Task: estimate the rev-vdW-DF2 result for solid Mo(dmamp)2(NtBu)2 (P-1 molecular solid, 2 f.u. in each primitive cell, hypothetical packing borrowed from the analogous tungsten compound).
Answer: lowest optical phonon frequency at Γ 29 cm^-1